crystal & symmetry & system & theory & remark & result \\
\hline
Cu2NiCo2 & R-3m & - & EAM (force field) & - & volume per atom 11 Å³/atom \\
CoLaC2 & Amm2 & Rh atom occupying a Co lattice site, sublattice concentration 1/8 & r2SCAN+rVV10 & - & substitution energy E_sub -0.4 eV \\
AlGa4P4As(100) & I-4m2 & 3.9 Å thin film & r²SCAN & - & surface energy per unit area 0.7 J/m2 \\
Hf4C2AsSe & P-6m2 & - & rev-vdW-DF2 & - & electronic density of states near the Fermi level (within about 0.2 eV) 0.328 states/eV per atom \\
Cd7MgSSe7 & P3m1 & Ga atom occupying a Cd lattice site (site 6 of 7), sublattice concentration 1/21 & PET-OMat-S (machine-learned potential) & - & substitution energy E_sub 0.5 eV \\
HNiOCl(11-20) & P63mc & 8.3 Å thin film & HSE06 & - & largest local magnetic moment (spin contribution) 1.727 Bohr magnetons \\
Pt5Se9Te & Cm & sheet, 1 layer & BEEF-vdW & doubtful & IP 5.7 eV \\
Al3Ru2 & I4/mmm & Nb atom occupying a Ru lattice site, sublattice concentration 1/10 & r²SCAN & - & electronic density of states near the Fermi level (within about 0.4 eV) 0.274 states/eV per atom \\
WNi2 & P6/mmm & - & PBEsol & - & softest optical mode frequency at q = 0 (negative if unstable) 106.8 1/cm \\
Ca9Bi3N2 & P-3m1 & neutral C interstitial, 28-atom cell & r²SCAN & - & electronic density of states near the Fermi level (within about 0.4 eV) 0.094 states/eV per atom \\
chalcopyrite AlAgSe2 & - & Ni atom occupying an Ag lattice site, sublattice concentration 1/8 & PBEsol & - & calculated energy separation between the highest filled and lowest empty states 0.000 eV \\
Sn4Au2Ni & C2/m & - & PBEsol & - & volume per atom 21 Å³/atom \\
ordered Hg0.75Zn0.25S(010) & Cm & 8.1 Å thin film & HISS+SOC & - & IP 6.6 eV \\
Pd5Ti2 & P-1 & Zr atom occupying a Ti lattice site, sublattice concentration 1/8 & SevenNet-l3i5 (machine-learned potential) & - & substitution energy E_sub -0.4 eV \\
AlZr3S & Cmcm & neutral Zr vacancy (15-fold site), relative to the pure elements, supercell of 30 atoms & PBEsol & - & formation enthalpy 2.8 eV \\
ordered LuSe0.25S0.75 & Pm-3m & - & HSE06 & - & electronic density of states near the Fermi level (within about 0.4 eV) 0.342 states/eV per atom; Hill shear modulus 38.79 GPa; isotropic Young's modulus in the Voigt–Reuss–Hill (VRH) scheme 103.4 GPa; ΔH_mix relative to LuS (Fm-3m) and LuSe (Fm-3m) 22.07 meV per atom; Poisson's ratio (Voigt–Reuss–Hill average) 0.333; longitudinal sound speed in the polycrystalline material 4.148 km/s \\